compound  space group  system  theory  remark  result
ordered Hf<sub>0.5</sub>Zr<sub>0.5</sub>O<sub>2</sub>  Pc  pair made of Sr replacing Hf and La replacing Zr (Sr<sub>Hf</sub>–La<sub>Zr</sub>), ordered alloy, ground-state structure in each charge state  hybrid DFT (HSE06)  not checked against measurements  lowest diagonal component of the elastic dipole tensor in its principal axes, for charge state -1 and a Fermi level at the valence band edge (positive if it swells the crystal) 27.3 eV; median eigenvalue of P<sub>ij</sub> for q = -1 and E<sub>F</sub> = E<sub>v</sub> (positive = lattice expansion) 41.1 eV; P<sub>max</sub>(q = -1, E<sub>F</sub> = E<sub>VBM</sub>), largest eigenvalue of the elastic dipole tensor (positive = expansion) 49.2 eV
ZrSiO4  I41/amd  N on O's site next to a vacancy of O, in its lowest form at each charge  DD-r²SCAN  the spin is unsure; the pair may not be bound; not checked against measurements  lowest diagonal component of the elastic dipole tensor in its principal axes, for charge state -3 and a Fermi level at the valence band edge (positive if it swells the crystal) 5.4 eV; median eigenvalue of P<sub>ij</sub> for q = -3 and E<sub>F</sub> = E<sub>v</sub> (positive = lattice expansion) 8.0 eV; P<sub>max</sub>(q = -3, E<sub>F</sub> = E<sub>VBM</sub>), largest eigenvalue of the elastic dipole tensor (positive = expansion) 19.1 eV
w-AlN  -  pair made of a missing Al atom and Be replacing Al (v<sub>Al</sub>–Be<sub>Al</sub>), most favourable atomic arrangement for each defect charge  DFT (r2SCAN)  the spin is unsure; the pair may not be bound; not checked against measurements  lowest diagonal component of the elastic dipole tensor in its principal axes, for charge state -2 and a Fermi level at the valence band edge (positive if it swells the crystal) -11.4 eV; median eigenvalue of P<sub>ij</sub> for q = -2 and E<sub>F</sub> = E<sub>v</sub> (positive = lattice expansion) 6.8 eV; P<sub>max</sub>(q = -2, E<sub>F</sub> = E<sub>VBM</sub>), largest eigenvalue of the elastic dipole tensor (positive = expansion) 9.3 eV
wurtzite GaN  P63mc  Cd on Ga's site next to a vacancy of N, in its lowest form at each charge  DFT (r2SCAN)  not checked against measurements  lowest principal value of the force dipole tensor at defect charge q = 0 (positive when it dilates the crystal) 0.2 eV; second-largest principal component of the elastic dipole tensor for charge state 0 (positive if the defect expands the lattice) 4.1 eV; highest principal component of the elastic dipole tensor, P<sub>max</sub> (charge state 0, positive for expansion of the host) 5.3 eV
cubic O<sub>3</sub>Y<sub>2</sub>  -  pair made of F replacing O and Al replacing Y (F<sub>O</sub>–Al<sub>Y</sub>), most favourable atomic arrangement for each defect charge  DFT (r2SCAN)  the supercell may bias an open shell's anisotropy; not checked against measurements  lowest principal value of the force dipole tensor at defect charge q = 0 (positive when it dilates the crystal) -12.7 eV; second-largest principal component of the elastic dipole tensor for charge state 0 (positive if the defect expands the lattice) -9.2 eV; highest principal component of the elastic dipole tensor, P<sub>max</sub> (charge state 0, positive for expansion of the host) -7.3 eV
alpha-quartz GeO<sub>2</sub>  -  pair made of an interstitial H atom and Hf replacing Ge (H<sub>i</sub>–Hf<sub>Ge</sub>), most favourable atomic arrangement for each defect charge  hybrid DFT (HSE06)  not checked against measurements  lowest diagonal component of the elastic dipole tensor in its principal axes, for charge state +1 and a Fermi level at the valence band edge (positive if it swells the crystal) 0.5 eV; median eigenvalue of P<sub>ij</sub> for q = +1 and E<sub>F</sub> = E<sub>v</sub> (positive = lattice expansion) 3.5 eV; P<sub>max</sub>(q = +1, E<sub>F</sub> = E<sub>VBM</sub>), largest eigenvalue of the elastic dipole tensor (positive = expansion) 5.7 eV
monoclinic O<sub>2</sub>Zr  P2<sub>1</sub>/c  pair made of a missing O atom and La replacing Zr (v<sub>O</sub>–La<sub>Zr</sub>), most favourable atomic arrangement for each defect charge  DD-r²SCAN  not checked against measurements  lowest diagonal component of the elastic dipole tensor in its principal axes, for charge state -1 and a Fermi level at the valence band edge (positive if it swells the crystal) 5.1 eV; median eigenvalue of P<sub>ij</sub> for q = -1 and E<sub>F</sub> = E<sub>v</sub> (positive = lattice expansion) 14.3 eV; P<sub>max</sub>(q = -1, E<sub>F</sub> = E<sub>VBM</sub>), largest eigenvalue of the elastic dipole tensor (positive = expansion) 20.7 eV
4H-CSi  -  pair made of B replacing Si and Al replacing Si (B<sub>Si</sub>–Al<sub>Si</sub>), most favourable atomic arrangement for each defect charge  DD-r²SCAN  not checked against measurements  lowest principal value of the force dipole tensor at defect charge q = 0 (positive when it dilates the crystal) -0.9 eV; second-largest principal component of the elastic dipole tensor for charge state 0 (positive if the defect expands the lattice) 0.3 eV; highest principal component of the elastic dipole tensor, P<sub>max</sub> (charge state 0, positive for expansion of the host) 0.4 eV
diamond (C)  -  pair made of substitutional S and substitutional B (S<sub>C</sub>–B<sub>C</sub>), most favourable atomic arrangement for each defect charge  hybrid DFT (HSE06)  -  lowest diagonal component of the elastic dipole tensor in its principal axes, for charge state +1 and a Fermi level at the valence band edge (positive if it swells the crystal) 24.4 eV; median eigenvalue of P<sub>ij</sub> for q = +1 and E<sub>F</sub> = E<sub>v</sub> (positive = lattice expansion) 26.2 eV; P<sub>max</sub>(q = +1, E<sub>F</sub> = E<sub>VBM</sub>), largest eigenvalue of the elastic dipole tensor (positive = expansion) 26.2 eV
monoclinic HfO2  P21/c  Sc on Hf's site next to interstitial Li, in its lowest form at each charge  hybrid DFT (HSE06)  not checked against measurements  lowest principal value of the force dipole tensor at defect charge q = 0 (positive when it dilates the crystal) -2.6 eV; second-largest principal component of the elastic dipole tensor for charge state 0 (positive if the defect expands the lattice) 0.3 eV; highest principal component of the elastic dipole tensor, P<sub>max</sub> (charge state 0, positive for expansion of the host) 7.2 eV
HfO<sub>4</sub>Si  I4<sub>1</sub>/amd  Co replacing Hf (Co<sub>Hf</sub>), most favourable atomic arrangement for each defect charge  DD-r²SCAN  the supercell may bias an open shell's anisotropy; not checked against measurements  lowest diagonal component of the elastic dipole tensor in its principal axes, for charge state -1 and a Fermi level at the valence band edge (positive if it swells the crystal) -10.0 eV; median eigenvalue of P<sub>ij</sub> for q = -1 and E<sub>F</sub> = E<sub>v</sub> (positive = lattice expansion) -5.4 eV; P<sub>max</sub>(q = -1, E<sub>F</sub> = E<sub>VBM</sub>), largest eigenvalue of the elastic dipole tensor (positive = expansion) 1.4 eV
beta-Ga<sub>2</sub>O<sub>3</sub>  -  pair made of Hf replacing Ga and C replacing O (Hf<sub>Ga</sub>–C<sub>O</sub>), most favourable atomic arrangement for each defect charge  DD-r²SCAN  the pair may not be bound; not checked against measurements  lowest diagonal component of the elastic dipole tensor in its principal axes, for charge state +1 and a Fermi level at the valence band edge (positive if it swells the crystal) 0.8 eV; median eigenvalue of P<sub>ij</sub> for q = +1 and E<sub>F</sub> = E<sub>v</sub> (positive = lattice expansion) 18.7 eV; P<sub>max</sub>(q = +1, E<sub>F</sub> = E<sub>VBM</sub>), largest eigenvalue of the elastic dipole tensor (positive = expansion) 20.3 eV
α-Al<sub>2</sub>O<sub>3</sub>  -  pair made of Zr replacing Al and Ga replacing Al (Zr<sub>Al</sub>–Ga<sub>Al</sub>), most favourable atomic arrangement for each defect charge  DFT (r2SCAN)  not checked against measurements  lowest diagonal component of the elastic dipole tensor in its principal axes, for charge state +1 and a Fermi level at the valence band edge (positive if it swells the crystal) 21.0 eV; median eigenvalue of P<sub>ij</sub> for q = +1 and E<sub>F</sub> = E<sub>v</sub> (positive = lattice expansion) 21.0 eV; P<sub>max</sub>(q = +1, E<sub>F</sub> = E<sub>VBM</sub>), largest eigenvalue of the elastic dipole tensor (positive = expansion) 22.8 eV
zincite (OZn)  -  pair made of Na replacing Zn and Cu replacing Zn (Na<sub>Zn</sub>–Cu<sub>Zn</sub>), most favourable atomic arrangement for each defect charge  hybrid DFT (HSE06)  not checked against measurements  lowest diagonal component of the elastic dipole tensor in its principal axes, for charge state -1 and a Fermi level at the valence band edge (positive if it swells the crystal) 2.8 eV; median eigenvalue of P<sub>ij</sub> for q = -1 and E<sub>F</sub> = E<sub>v</sub> (positive = lattice expansion) 4.6 eV; P<sub>max</sub>(q = -1, E<sub>F</sub> = E<sub>VBM</sub>), largest eigenvalue of the elastic dipole tensor (positive = expansion) 4.9 eV
α-quartz O<sub>2</sub>Si  -  pair made of C replacing O and C replacing O (C<sub>O</sub>–C<sub>O</sub>), most favourable atomic arrangement for each defect charge  DD-r²SCAN  the supercell may bias an open shell's anisotropy; depends on the cell's size; not checked against measurements  lowest diagonal component of the elastic dipole tensor in its principal axes, for charge state -1 and a Fermi level at the valence band edge (positive if it swells the crystal) -8.6 eV; median eigenvalue of P<sub>ij</sub> for q = -1 and E<sub>F</sub> = E<sub>v</sub> (positive = lattice expansion) 0.6 eV; P<sub>max</sub>(q = -1, E<sub>F</sub> = E<sub>VBM</sub>), largest eigenvalue of the elastic dipole tensor (positive = expansion) 3.9 eV
diamond cubic Si  -  Ga-vacancy complex (v<sub>Si</sub>–Ga<sub>Si</sub>), most favourable atomic arrangement for each defect charge  DD-r²SCAN  -  lowest principal value of the force dipole tensor at defect charge q = 0 (positive when it dilates the crystal) -11.4 eV; second-largest principal component of the elastic dipole tensor for charge state 0 (positive if the defect expands the lattice) -4.3 eV; highest principal component of the elastic dipole tensor, P<sub>max</sub> (charge state 0, positive for expansion of the host) 2.3 eV
zinc-blende AsGa  -  interstitial Ir atom (Ir<sub>i</sub>), most favourable atomic arrangement for each defect charge  hybrid DFT (HSE06)  the spin is unsure  lowest diagonal component of the elastic dipole tensor in its principal axes, for charge state +1 and a Fermi level at the valence band edge (positive if it swells the crystal) 4.6 eV; median eigenvalue of P<sub>ij</sub> for q = +1 and E<sub>F</sub> = E<sub>v</sub> (positive = lattice expansion) 6.8 eV; P<sub>max</sub>(q = +1, E<sub>F</sub> = E<sub>VBM</sub>), largest eigenvalue of the elastic dipole tensor (positive = expansion) 14.6 eV
BN  F-43m  Zr on B's site next to a vacancy of B, in the lowest form on its migration path  hybrid DFT (HSE06)  not checked against measurements  lowest diagonal component of the elastic dipole tensor in its principal axes, for charge state -2 and a Fermi level at the valence band edge (positive if it swells the crystal) 15.9 eV; median eigenvalue of P<sub>ij</sub> for q = -2 and E<sub>F</sub> = E<sub>v</sub> (positive = lattice expansion) 47.8 eV; P<sub>max</sub>(q = -2, E<sub>F</sub> = E<sub>VBM</sub>), largest eigenvalue of the elastic dipole tensor (positive = expansion) 60.3 eV
A-type La<sub>2</sub>O<sub>3</sub>  -  pair made of Zr replacing La and F replacing O (Zr<sub>La</sub>–F<sub>O</sub>), most favourable atomic arrangement for each defect charge  hybrid DFT (HSE06)  not checked against measurements  lowest diagonal component of the elastic dipole tensor in its principal axes, for charge state +2 and a Fermi level at the valence band edge (positive if it swells the crystal) -5.9 eV; median eigenvalue of P<sub>ij</sub> for q = +2 and E<sub>F</sub> = E<sub>v</sub> (positive = lattice expansion) -2.9 eV; P<sub>max</sub>(q = +2, E<sub>F</sub> = E<sub>VBM</sub>), largest eigenvalue of the elastic dipole tensor (positive = expansion) 1.0 eV
rhombohedral AlLaO<sub>3</sub>  -  pair made of a missing O atom and Mg replacing Al (v<sub>O</sub>–Mg<sub>Al</sub>), most favourable atomic arrangement for each defect charge  hybrid DFT (HSE06)  rough, as the host's stress is far from linear; the supercell may bias an open shell's anisotropy; not checked against measurements  lowest principal value of the force dipole tensor at defect charge q = 0 (positive when it dilates the crystal) 2.8 eV; second-largest principal component of the elastic dipole tensor for charge state 0 (positive if the defect expands the lattice) 7.3 eV; highest principal component of the elastic dipole tensor, P<sub>max</sub> (charge state 0, positive for expansion of the host) 7.6 eV
rutile O<sub>2</sub>Sn  P4<sub>2</sub>/mnm  pair made of a missing O atom and Sb replacing Sn (v<sub>O</sub>–Sb<sub>Sn</sub>), most favourable atomic arrangement for each defect charge  hybrid DFT (HSE06)  the pair may not be bound; not checked against measurements  lowest diagonal component of the elastic dipole tensor in its principal axes, for charge state +3 and a Fermi level at the valence band edge (positive if it swells the crystal) -6.3 eV; median eigenvalue of P<sub>ij</sub> for q = +3 and E<sub>F</sub> = E<sub>v</sub> (positive = lattice expansion) 4.4 eV; P<sub>max</sub>(q = +3, E<sub>F</sub> = E<sub>VBM</sub>), largest eigenvalue of the elastic dipole tensor (positive = expansion) 7.3 eV
zinc-blende InP  F-43m  interstitial N atom (N<sub>i</sub>), in the energetically most favorable arrangement on its migration route  DFT (r2SCAN)  a rival form or path lies close; this method missed its lab check  lowest diagonal component of the elastic dipole tensor in its principal axes, for charge state +1 and a Fermi level at the valence band edge (positive if it swells the crystal) 2.0 eV; median eigenvalue of P<sub>ij</sub> for q = +1 and E<sub>F</sub> = E<sub>v</sub> (positive = lattice expansion) 8.0 eV; P<sub>max</sub>(q = +1, E<sub>F</sub> = E<sub>VBM</sub>), largest eigenvalue of the elastic dipole tensor (positive = expansion) 9.9 eV
rock-salt MgO  -  pair made of a missing O atom and Ga replacing Mg (v<sub>O</sub>–Ga<sub>Mg</sub>), most favourable atomic arrangement for each defect charge  hybrid DFT (HSE06)  not checked against measurements  lowest diagonal component of the elastic dipole tensor in its principal axes, for charge state +1 and a Fermi level at the valence band edge (positive if it swells the crystal) -1.1 eV; median eigenvalue of P<sub>ij</sub> for q = +1 and E<sub>F</sub> = E<sub>v</sub> (positive = lattice expansion) 2.4 eV; P<sub>max</sub>(q = +1, E<sub>F</sub> = E<sub>VBM</sub>), largest eigenvalue of the elastic dipole tensor (positive = expansion) 2.4 eV
TeZn  F-43m  pair made of an interstitial H atom and P replacing Te (H<sub>i</sub>–P<sub>Te</sub>), most favourable atomic arrangement for each defect charge  DD-r²SCAN  not checked against measurements  lowest principal value of the force dipole tensor at defect charge q = 0 (positive when it dilates the crystal) -2.3 eV; second-largest principal component of the elastic dipole tensor for charge state 0 (positive if the defect expands the lattice) -2.3 eV; highest principal component of the elastic dipole tensor, P<sub>max</sub> (charge state 0, positive for expansion of the host) 0.4 eV